{"compound": "gas-phase dissociation SeMe(CF3)⁺ → SeMe⁺ + CF3", "method": "ωB97M-V//ωB97X-D3(BJ)", "remark": "not checked against measurements", "0 K dissociation energy [eV]": 2.41}
{"compound": "CH3CCC(CH3)O(ads) → CH3CCCCH3(ads) + O(ads) on the Mo(110) surface", "method": "optB88-vdW//rev-vdW-DF2", "remark": "the same calculation in rev-vdW-DF2 missed its lab check", "barrier height from the adsorbed reactant to the transition state [eV]": 0.22, "E_TS relative to the gas-phase reactant [eV]": -4.58}
{"compound": "amorphous SiO2 bearing 4.1 OH groups per square nanometer", "system": "C atom (in a molecule with no bond to the surface; bonded to H, 2 C and Ru; C-C 1.42 Å, C-Ru 2.22 Å; one of 6 alike) of intact adsorbed (benzene)(1,3-cyclohexadiene)ruthenium, θ = 0.69 nm⁻²", "method": "PBEsol ΔSCF on r2SCAN+rVV10 geometries", "remark": "its lab check passed, but had no case like this; one small patch, and a learned potential made the glass; the surface is metastable, as it has a lower form", "binding energy E_b of the carbon 1s level with respect to the vacuum level of the surface without adsorbates (calibrated to one measured line) [eV]": 290.19}
{"compound": "gas-phase release of a singly charged iodine cation from PH2I⁺ to form PH2", "method": "ωB97M-V//ωB97X-D3(BJ)", "remark": "not checked against measurements", "0 K dissociation energy [eV]": 3.15}
{"compound": "Fe_Mo–V_S complex in free-standing monolayer 2H-MoS2", "method": "r2SCAN+rVV10", "remark": "not checked against measurements", "binding energy of the complex for neutral defects (positive means attraction) [eV]": 1.39}
{"compound": "tin–mercury neutral-atom pair in isolation", "system": "lowest-energy state found, zero impact parameter, as a function of c.m. collision energy", "method": "scalar-relativistic r2SCAN", "remark": "not checked against measurements", "r_min(E = 1000 eV) [Å]": 0.768, "r_min(E = 3000 eV) [Å]": 0.565}
{"compound": "TaN", "space_group": "P-6m2", "system": "free-standing 0.62 nm diameter [0001] nanowire, 8 atoms per repeat, as Ta4N4", "method": "PBEsol on rescaled r2SCAN geometries", "remark": "this method missed its lab check on elements' work functions; partly reconstructed from the ideal cut", "work function [eV]": 3.77}
{"compound": "aluminum-doped Hf0.5Zr0.5O2 in the polar Pca2_1 phase, Al on 6.25% of cation sites with compensating V_O on 1.56% of O sites", "system": "(111) film, equibiaxial strain -1%, one SQS realization, cell contents Hf15Zr15Al2O63", "method": "r2SCAN+rVV10", "mean Born dynamical charge of Al [e]": 3.36, "mean Born dynamical charge of Hf [e]": 5.19, "mean Born dynamical charge of Zr [e]": 5.29, "mean Born dynamical charge of O [e]": -2.60}
{"compound": "PtSi", "space_group": "Pnma", "system": "isolated [010] nanowire with a diameter of 0.57 nm, made, modeled as a periodic Pt3Si3 cell of 6 atoms", "method": "r2SCAN", "remark": "magnetic here, unlike the bulk, perhaps spuriously", "average change in bond distances from the unrelaxed bulk cut to the optimized geometry [%]": -2.1, "largest center-to-center distance between atoms across the nanowire [Å]": 4.0}
{"compound": "4H-SiC", "system": "zirconium substitutional on carbon, polytype 4H, site C(k), defect charge +1, unpaired electrons: 1, Zr off-site after relaxation, defect density 1e20 cm^-3, scattering by free carriers excluded", "method": "PBEsol (partly with r2SCAN force constants) + T-matrix and Boltzmann transport", "remark": "the same calculation in r2SCAN missed its lab check on dopants that give free carriers; leaves out scattering by the defect's spin or reorientation; from a small supercell, whose images affect the defect strongly", "mean phonon-defect scattering rate τ⁻¹ at 2 THz from the mass perturbation V_M alone [ns⁻¹]": 0.81, "mean phonon-defect scattering rate τ⁻¹ at 3 THz from the mass perturbation V_M alone [ns⁻¹]": 5.9, "mean phonon-defect scattering rate τ⁻¹ at 4 THz from the mass perturbation V_M alone [ns⁻¹]": 35, "mean phonon-defect scattering rate τ⁻¹ at 6 THz from the mass perturbation V_M alone [ns⁻¹]": 310, "mean phonon-defect scattering rate τ⁻¹ at 8 THz from the mass perturbation V_M alone [ns⁻¹]": 78, "mean phonon-defect scattering rate τ⁻¹ at 12 THz from the mass perturbation V_M alone [ns⁻¹]": 72}
{"compound": "alpha-Al2O3", "space_group": "R-3c", "system": "Cl on O's site next to Si on Al's site, charge 0, atom: Al with 5 O at 1.80 to 2.08 Å and 1 Cl at 2.12 Å, 2.1 Å from the defect", "method": "HSE06 ΔSCF on r2SCAN geometries", "remark": "such values missed their lab check, which had only other elements", "Al 2p binding energy shift with respect to the pristine bulk [eV]": 0.15}
{"compound": "a vacancy of Pb paired with a vacancy of O at the 180° domain wall on (100) in tetragonal PbTiO3", "system": "with a and b clamped to SrTiO3, charge 0, defect at (0, 0, 0) and (-0.5, -0.5, 0) of the non-polar parent's cell, one defect per 65 Å² of wall, wall moving held flat", "method": "PBEsol on r2SCAN+rVV10 geometries", "remark": "not checked against measurements; the defect partly reverses its neighbours", "barrier to the wall stepping through the defect in the more favourable direction [eV]": 0.101, "E_b (wall step through the defect, harder direction) [eV]": 0.199, "overall barrier to wall passage through the defect, lower-barrier direction [eV]": 0.711, "overall DW propagation barrier across the defect site (harder direction) [eV]": 0.711}
{"compound": "atomic O adsorbed on Pt(111)", "method": "r2SCAN+rVV10//rev-vdW-DF2", "remark": "the same calculation in rev-vdW-DF2 missed its lab check", "formation energy with H2O(g) and H2(g) as reference states [eV]": 0.97}
{"compound": "Si at a Σ = 5 (001) twist boundary in fcc Rh", "system": "Rh-site substitution at the loosest site, GB area per solute 0.72 nm²", "method": "r2SCAN", "remark": "this method missed its lab check", "impurity segregation energy with respect to the substitutional position in bulk Rh (negative = attractive) [eV]": 0.28}
{"compound": "CH3NHC on Ni-terminated δ-Ni2Si(100), indexed with b < a < c", "method": "r2SCAN+rVV10//rev-vdW-DF2", "remark": "the same calculation in rev-vdW-DF2 missed its lab check", "E_f [CH4(g)/NH3(g)/H2(g) reference] [eV]": 2.55}
{"compound": "wurtzite GaN with Gd on 8.33% of the cation sites", "system": "(0001) film at -1% biaxial strain, one quasi-random Ga44Gd4N48 cell, uniform polarization reversal through the layered hexagonal structure", "method": "LDA", "P_s along c (ΔP/2) [μC/cm2]": 134.0}